AuSbPBr in P3m1 (at 2 GPa) was studied in LDA, where its near-Fermi-level density of states (DOS, window half-width ≈ 0.2 eV) equals 0.377 states/eV per atom.

TiBiFe2O6 in R3 (-2% biaxial strain in the (0001) plane) was studied in PBEsol, where its near-Fermi-level density of states (DOS, window half-width ≈ 0.2 eV) equals 0.770 states/eV per atom, its spin polarization near the Fermi level equals 11.89 %, its maximum local spin moment equals 3.519 μ_B, its strain energy equals 7.214 meV atom⁻¹ and its mean in-plane normal stress in the tension-positive convention equals -5.072 GPa.

Within PBE, TiMoS4 in P-6m2 (on the lattice of WMoS4) (remark: doubtful) is found to have a near-Fermi-level density of states (DOS, window half-width ≈ 0.2 eV) of 0.143 states/eV per atom.

Within LDA, delta-tungsten mononitride (+1.2% uniaxial strain along [1-100]) is found to have a near-Fermi-level density of states (DOS, window half-width ≈ 0.2 eV) of 0.489 states/eV per atom, a mean Fermi speed of 7.304 10⁵ m/s, a strain energy of 2.557 meV atom⁻¹ and a σ (uniaxial, tension positive) of 6.657 GPa.

W2Si3C5 in I-4m2 (-2% biaxial strain in the (001) plane) was studied in PBEsol (remark: doubtful: the average over energy may be far from the value at the Fermi level itself, and can even change the other way), where its near-Fermi-level density of states (DOS, window half-width ≈ 0.2 eV) equals 0.366 states/eV per atom.

Within optB86b-vdW, TiTaNbC3 in P3m1 is found to have a near-Fermi-level density of states (DOS, window half-width ≈ 0.2 eV) of 0.317 states/eV per atom.

CaY in Pm-3m (-2% uniaxial strain along [110]) was studied in PBEsol, where its near-Fermi-level density of states (DOS, window half-width ≈ 0.2 eV) equals 1.698 states/eV per atom and its mean Fermi speed equals 2.310 10⁵ m/s.

CaPd2Si2 in I4/mmm was studied in PBEsol, where its near-Fermi-level density of states (DOS, window half-width ≈ 0.2 eV) equals 0.514 states/eV per atom.